Computed values

Q: What does r2SCAN give for Ga9Sc2Y in P4/mmm, no. 123?
A: The shear modulus is 41.3 GPa, the Young's modulus is 106 GPa, the Poisson ratio is 0.28, the density is 6.32 g/cm³, the hydrostatic bulk modulus is 79.0 GPa and the universal anisotropy index is 0.04.

Q: What does r2SCAN give for Pb3Sr5F in I4/mcm, no. 140?
A: The shear modulus is 21.5 GPa, the Young's modulus is 52.7 GPa, the Poisson ratio is 0.22, the density is 5.89 g/cm³, the hydrostatic bulk modulus is 31.6 GPa and the universal anisotropy index is 0.29.